With PET-OMAD-S (machine-learned potential), we obtain for trigonal InAl₂P₃ in No. 156 a Voigt–Reuss–Hill shear modulus of 36.40 GPa, a Young's modulus (Voigt–Reuss–Hill average) of 94.16 GPa, an elastic stiffness constant C11 of 131.4 GPa, an elastic stiffness constant C12 of 52.06 GPa, an elastic stiffness constant C13 of 43.01 GPa and an elastic stiffness constant C33 of 144.8 GPa. Calculations on tetragonal GeZnSe₂ in No. 99 (at 6 GPa) with rev-vdW-DF2 (remark: doubtful) yield a nearest-neighbor distance averaged over all atoms of 2.530 Å and an average distance from the Se site to its 4 nearest neighbors of 2.585 Å. With LDA, we obtain for Mg2Sc2AlGaO8 in Pm (-0.8% uniaxial strain along [100]) a strain energy of 0.452 meV per atom and a stress along the uniaxial loading direction (positive for tension) of -1.548 GPa. With SevenNet-0 (machine-learned potential), we obtain for tetragonal PbTi₂HfS₆ in No. 123 (remark: doubtful: it relaxed to a cell whose proportions differ from the given one's by over 8%) a lowest zone-center optical phonon frequency (negative if imaginary) of -152.7 cm-1.